Simulation summary

crystal	symmetry	case	method	remark	result
Hf2Co6B	-	(111) film, about 9 Å thick (on the ordered crystal's own axes)	r2SCAN	-	net magnetic moment μ 0.53 Bohr magnetons per atom
Ga2Al4N3P3	Cm	Fe at the Ga position (4-fold site), 1 in 4	r2SCAN+rVV10	-	total spin magnetic moment of the cell 5 Bohr magnetons; highest spin moment of any atom 3.572 Bohr magnetons
A15 Nb3Ge	Pm-3n	Gd at the Nb position, 1 in 24	r2SCAN	-	ΔE_sub 1.43 eV
(100)-oriented CdHg2Zn2Se5 surface	I-4m2	8.3 Å film	HISS	doubtful: it includes the strain energy of another functional's geometry	γ_surf 0.28 J m-2